Computed values

r2SCAN+D3(BJ) run on SeTe (C2, monoclinic) finished: formation energy = -0.02 eV/atom
PET-MAD-S 1.6 (machine-learned potential) run on AlGa3P4 (P-43m, cubic) finished: formation energy = -0.57 eV/atom
optB88-vdW run on S4TaW (Pmma, orthorhombic), two-dimensional structure, 1-layer (remark: doubtful: it includes the strain energy of another functional's geometry) finished: formation energy = -1.05 eV/atom
PET-OMAD-S (machine-learned potential) run on Se3Sn2Te3Zn2 (Cm, monoclinic) (remark: doubtful: it includes the strain energy of another functional's geometry) finished: formation energy = -0.21 eV/atom
SCAN run on Ge2SSe (Pmc2_1, orthorhombic) (remark: doubtful: it includes the strain energy of another functional's geometry) finished: formation energy = -0.22 eV/atom
PBEsol run on antifluorite sodium telluride finished: formation energy = -0.90 eV/atom [observed: formation enthalpy = -351.3 kJ/mol, or -1.214 eV/atom (298 K)]
SevenNet-0+D3(BJ) (machine-learned potential) run on tantala (Cmmm, orthorhombic) finished: formation energy = -2.87 eV/atom [observed: Ta2O5 (phase not stated): formation enthalpy = -3.029 eV/atom (298 K)]
PBEsol run on Ga4TeSeS2 (Pm) finished: formation energy = -0.44 eV/atom
PET-OMat-S (machine-learned potential) run on AlAs3GaIn (P3m1, trigonal) finished: formation energy = -0.32 eV/atom
SevenNet-l3i5 (machine-learned potential) run on ilmenite zinc metastannate finished: formation energy = -1.51 eV/atom
PBE run on K4MnTe4Zn (I222, orthorhombic) finished: formation energy = -0.83 eV/atom
LDA run on CrMoO12W2 (Cm, monoclinic) (remark: doubtful: it includes the strain energy of another functional's geometry) finished: formation energy = -2.19 eV/atom
PBEsol run on HfN4Zr3 (Pm-3m, cubic) finished: formation energy = -1.97 eV/atom
PBE run on CeGeNi2Si (I4mm, tetragonal) finished: formation energy = -0.74 eV/atom
SevenNet-0 (machine-learned potential) run on zinc aluminum selenide (I-4, tetragonal) finished: formation energy = -0.85 eV/atom
r2SCAN run on GePd3Si3Ti (Pm, monoclinic) (remark: doubtful: it includes the strain energy of another functional's geometry) finished: formation energy = -0.41 eV/atom
PET-OMat-S (machine-learned potential) run on 2H-zinc(II) selenide finished: formation energy = -0.71 eV/atom [observed: ZnSe (F-43m): formation enthalpy = -163 kJ/mol]
PBE+D3(BJ) run on CaO2Sr (P-6m2, hexagonal) (remark: doubtful: it includes the strain energy of another functional's geometry) finished: formation energy = -2.82 eV/atom
r2SCAN run on Ti2AlC MAX phase (P63/mmc) (remark: doubtful: it includes the strain energy of another functional's geometry) finished: formation energy = -0.83 eV/atom
LDA run on CGeSn2 (R3m, rhombohedral) finished: formation energy = 0.67 eV/atom
PET-OMAD-S+D3(BJ) (machine-learned potential) run on rock-salt SrS (Fm-3m) finished: formation energy = -2.38 eV/atom [observed: formation enthalpy = -453 kJ/mol]
vdW-DF-C09 run on YHfNi4 (F-43m) finished: formation energy = -0.43 eV/atom
MACE-MPA-0 (machine-learned potential) run on hexagonal Gd2O3 (P-3m1) finished: formation energy = -3.59 eV/atom [observed: Gd2O3 (Ia-3): formation enthalpy = -434 kcal/mol (298 K)]
LDA run on Br4PbSn (C2/m, monoclinic) (remark: doubtful: it includes the strain energy of another functional's geometry) finished: formation energy = -1.06 eV/atom